DFT results

DFT (r2SCAN) gives an O atom (bonded to 1 Ga and 3 Zn at 1.88 to 2.34 Å) in non-crystalline Ga-Zn oxide of metal composition Ga:Zn = 1:5 (melt-quench model no. 4, without defects) (remark: such values missed their lab check; a learned potential made the glass; the sign means little, as η is near 1) a quadrupole coupling C_Q of ¹⁷O of 3.28 MHz and a field-gradient asymmetry η of 0.94.
DFT (r2SCAN) gives aluminum replacing silicon in SiTi (Pnma) (remark: not checked against measurements) a solution energy (against bulk Al and bulk Si) of 0.88 eV.
r2SCAN+rVV10 gives the reaction N-H* + N-Ti(NH2)3* → (N)2Ti(NH2)2* + NH3 (condensation; following N-H* + TiCl4 → N-TiCl3* + HCl and then N-TiCl3* + NH3 → N-TiCl2(NH2)* + HCl and then N-TiCl2(NH2)* + NH3 → N-TiCl(NH2)2* + HCl and then N-TiCl(NH2)2* + NH3 → N-Ti(NH2)3* + HCl; the grafted Ti is bonded to one NH and one NH2 of the surface) on AlN(10$\bar{1}$0) terminated by Al–NH$_2$ and N–H groups (one per surface Al and N, respectively) (periodic cell with a 0.93 nm² cross section) (remark: not checked against measurements) an activation barrier of 0.37 eV and a reverse barrier (from the adsorbed products) of 0.50 eV.
DFT (r2SCAN) predicts that Br trapped at a vacancy of Hf in HfN (Fm-3m) (Br next to 6 N and 4 Hf, including the vacancy's formation, Br taken from HBr with release of H2, removed Hf referred to the pure element) (remark: not checked against measurements) has a solution energy (without zero-point energy) of 6.84 eV and a solution energy (with zero-point energy) of 6.85 eV.